| Compound | Case | Functional | Remark | Result |
|---|---|---|---|---|
| amorphous InGaZnO_x (In/Ga/Zn molar ratio 1/2/1) | O atom (neighbours Ga at 1.89 Å (which has 4 O), Ga at 1.92 Å (3 O), Ga at 1.98 Å (5 O); 2.08 Å from the defect) at an O vacancy with one H 2.4 Å away (charge -1; as H on metal; the missing O was bonded to 3 Ga; the metals nearest to the vacant site are Ga at 1.4 Å, Zn at 2.0 Å, Ga at 2.3 Å, Zn at 3.0 Å and Ga at 3.2 Å) | LAK on r2SCAN geometries | such values missed their lab check; a learned potential made the glass; metals trap two of the electrons, and in HSE06 such forms are almost never as stable as charge +1 | ¹⁷O quadrupolar coupling constant C_Q 5.08 MHz; quadrupolar asymmetry parameter η_Q 0.55 |
| amorphous InGaZnO_x (In/Ga/Zn molar ratio 2/1/2) | O atom (bonded to 1 In and 2 Ga; 3.56 Å from the defect) at interstitial H (charge +1; as a hydroxyl; nearest metals Ga at 2.5 Å, Ga at 2.5 Å, Zn at 2.6 Å, In at 2.7 Å and In at 2.7 Å) | HSE06 on r2SCAN geometries | such values missed their lab check; a learned potential made the glass; includes a lasting rearrangement of the glass | ¹⁷O quadrupolar coupling constant C_Q 5.68 MHz |
| amorphous InGaZnO_x (In/Ga/Zn molar ratio 1/3/6) | O atom (bonded to 2 Ga and 1 Zn; 3.04 Å from the defect) at an O vacancy (charge 0; the missing O was bonded to 1 Ga and 3 Zn; nearest metals Ga at 1.6 Å, Zn at 1.6 Å, Zn at 2.1 Å, Zn at 2.4 Å and Ga at 3.4 Å) | r2SCAN | such values missed their lab check; a learned potential made the glass | ¹⁷O quadrupolar coupling constant C_Q 5.23 MHz; quadrupolar asymmetry parameter η_Q 0.57 |
| amorphous In-Zn-O with In:Zn = 5:1 | O atom (neighbours In at 2.06 Å (which has 5 O), Zn at 2.07 Å (4 O), In at 2.22 Å (6 O), In at 2.26 Å (5 O); 2.63 Å from the defect) at interstitial H (charge -1; as H on metal; nearest metals In at 1.8 Å, In at 2.3 Å, In at 2.5 Å, In at 3.1 Å and In at 3.1 Å) | LAK on r2SCAN geometries | such values missed their lab check; a learned potential made the glass; usually not the lowest form at this charge; includes a lasting rearrangement of the glass | ¹⁷O quadrupolar coupling constant C_Q -1.49 MHz; quadrupolar asymmetry parameter η_Q 0.81 |